DFT results

Crystal & System & Functional & Minimum In-Cu distance from the solute [Å] & Bader charge of solute In [e] & Voronoi polyhedral volume of the In solute atom [Å3] \\
\hline
In solute atom in the Σ9 (114)/[1-10] symmetric tilt GB of face-centred cubic Cu & most stable site, one solute atom per 1.08 nm² & r2SCAN & 2.63 & 0.44 & 13.9 \\